Simulation summary

r²SCAN gives Ca2ScRh4As3 (P-4m2) an energy of formation of -1.0 eV per atom. r²SCAN gives ScZr3Ni8 (R3m) a colour CIELAB (L*) of 83, a colour CIELAB (a*) of 3, a colour CIELAB (b*) of 9 and a colour CIELAB (C*) of 9. r²SCAN gives Zr6Cu7Zn16 (Fm-3m) an interband ε2 (3 eV) of 12 and an interband ε2 (5 eV) of 11. r²SCAN predicts that TlInO₃ (R3̄) has an electron mass (in the ab plane) of 0.12 m_e and an electron mass (along c) of 0.11 m_e. r²SCAN predicts that La₃Ta₂P₂N₄ (I4/mmm) has a nearest neighbours (Ta–N) of 2.08 Å, a nearest neighbours (Ta–P) of 2.43 Å and a nearest neighbours (La–N) of 2.68 Å. r²SCAN gives Sr₂NiPt₂ (Immm) a shear modulus of 35.4 GPa, a Young's modulus of 92.9 GPa, a Poisson ratio of 0.31, a density of 9.34 g/cm³, a hydrostatic bulk modulus of 80.7 GPa and a universal anisotropy index of 0.87. r²SCAN predicts that ZnGa₄Al₄ (I4/mmm) has a volume of 16 Å³ per atom. r²SCAN gives Cu₂Au₃In (Cmmm) a states at the Fermi level of 0.29 per eV per atom. r²SCAN gives TaNbPdPt (P4mm) a states at the Fermi level of 0.55 per eV per atom. r²SCAN predicts that ScMg₅Pt₆ (Cmmm) has a nearest neighbours (Mg–Pt) of 2.72 Å and a nearest neighbours (Sc–Pt) of 2.75 Å. r2SCAN+rVV10 gives CdAlAsSe (R3m) a band centre from the valence band top (filled shells, As 4p) of -2.12 eV, an electrons per atom (filled shells, Se 4p) of 5.0 and a band centre from the valence band top (filled shells, Se 4p) of -2.49 eV. r²SCAN gives SrLa₄Co₂ (P1̄) a mean Bader charge (Sr) of 0.75 e, a mean Bader charge (La) of 0.46 e and a mean Bader charge (Co) of -1.31 e. r²SCAN gives Y₄Pt₂O (P2₁/m) an electrons per atom (filled shells, Y 4d) of 1.8, a band centre from the Fermi level (filled shells, Y 4d) of -2.57 eV, an electrons per atom (filled shells, Pt 5d) of 9.0, a band centre from the Fermi level (filled shells, Pt 5d) of -3.49 eV, an electrons per atom (filled shells, O 2p) of 4.8 and a band centre from the Fermi level (filled shells, O 2p) of -5.72 eV. HSE predicts that Tl₃CaCd₂F₉ (P3̄m1) has a calculated least direct gap of 5.50 eV, a calculated band gap with spin-orbit coupling of 5.29 eV and a calculated least direct gap with spin-orbit coupling of 5.33 eV. r²SCAN gives Hf₃Ni₄As₄ (Pm) a states at the Fermi level of 0.14 per eV per atom. r2SCAN+rVV10 predicts that La4IrTeSe2 (P2/m) has a volume of 30 Å³ per atom. r2SCAN + SOC gives C₅H₁₆NO₅P (P1̄) a valence spin splitting of 0.00 meV, a valence spin splitting coefficient α of 0.00 eV Å, a conduction spin splitting of 0.00 meV and a conduction spin splitting coefficient α of 0.00 eV Å. r2SCAN+U gives LiBaCoF₆ (P2₁/c) a mean Bader charge (Li) of 0.92 e, a mean Bader charge (Ba) of 1.76 e, a mean Bader charge (Co) of 1.98 e and a mean Bader charge (F) of -0.78 e. r²SCAN predicts that Na₈CeO₆ (R3̄) has an energy of formation of -1.9 eV per atom. r²SCAN predicts that CuAgZn₂ (I4̄m2) has a mean Bader basin volume (Cu) of 13.3 Å³, a mean Bader basin volume (Ag) of 17.0 Å³ and a mean Bader basin volume (Zn) of 12.9 Å³. r²SCAN gives CaAg₈In₄ (I4/mmm) a plasma frequency of 5.36 eV, a rms Fermi velocity of 8.93 ×10⁵ m/s, a resistivity times mean free path of 16.4 ×10⁻¹⁶ Ω m², a lowest plasma frequency of 4.92 eV, a highest plasma frequency of 6.15 eV and a resistivity times mean free path along best axis of 12.6 ×10⁻¹⁶ Ω m². r2SCAN+rVV10 gives FrPbSb (C2/m) an electrons per atom (filled shells, Pb 6s) of 1.8, a band centre from the Fermi level (filled shells, Pb 6s) of -8.52 eV, an electrons per atom (filled shells, Pb 6p) of 2.3, an electrons per atom (filled shells, Sb 5s) of 1.7, a band centre from the Fermi level (filled shells, Sb 5s) of -8.74 eV and an electrons per atom (filled shells, Sb 5p) of 3.8. r²SCAN gives V5W4Mn (P4/mmm) a resistivity times mean free path along worst axis of 16.7 ×10⁻¹⁶ Ω m² and a spin polarisation of current of -10 %. r2SCAN shifted to the HSE06 gap predicts that BaMgF4 (Cmcm) has a refractive index at 589 nm (along a) of 1.50, a refractive index at 589 nm (along b) of 1.49 and a refractive index at 589 nm (along c) of 1.50. Experiment gives BaMgF4 (Cmc21) a refractive index of 1.4604 (at 1064 nm, along c) and a refractive index of 1.467 (at 532 nm, along c). r²SCAN gives Ti2Cu3 (P4/nmm) a colour CIELAB (L*) of 79, a colour CIELAB (a*) of -2, a colour CIELAB (b*) of 7 and a colour CIELAB (C*) of 7. r2SCAN+U+rVV10 predicts that FeAl₂Cl₈ (C2/m) has a Neel temperature of 1.3 K, a mean field temperature of 1.8 K, a Curie Weiss temperature of -1.9 K, a magnon bandwidth of 0.24 meV, a fastest magnon speed of 0.17 km/s and a slowest magnon speed of 0.10 km/s. r2SCAN+rVV10 predicts that K₃Mg₂CdCl₉ (P3̄m1) has a field gradient Vzz (Mg) of 0.026 ×10²¹ V/m², a field gradient's asymmetry (Mg) of 0.00, a quadrupole coupling size (Mg) of 0.125 MHz, a highest NQR line (Mg) of 0.038 MHz, a field gradient Vzz (Cd) of -0.41 ×10²¹ V/m² and a field gradient's asymmetry (Cd) of 0.00. r2SCAN+U+rVV10 gives YMnCl₆ (C2) an energy of formation of -1.9 eV per atom. HSE gives Li3CrH7 (Cm) a calculated least direct gap of 3.99 eV. r²SCAN predicts that LaCO (C2/m) has an electron mass (along a) of 0.68 m_e, an electron mass (along b) of 6.0 m_e and an electron mass (normal to the ab plane) of 25 m_e. r²SCAN predicts that La₃NiAl₃Sn₂ (P6̄2m) has a mean interband ε2 from 800 to 2500 nm of 22. r²SCAN predicts that CsNaH₂ (P4/nmm) has a mean Bader basin volume (Cs) of 41.3 Å³, a mean Bader basin volume (Na) of 10.2 Å³ and a mean Bader basin volume (H) of 19.2 Å³.